crystal & symmetry & method & Bader partial charge averaged over Cs sites [e] & Bader partial charge averaged over Ag sites [e] & Bader partial charge averaged over U sites [e] & Bader partial charge averaged over Te sites [e] \\
\hline
Cs2Ag2UTe4 & C2/m & r²SCAN+rVV10 & 0.76 & 0.10 & 1.79 & -0.87 \\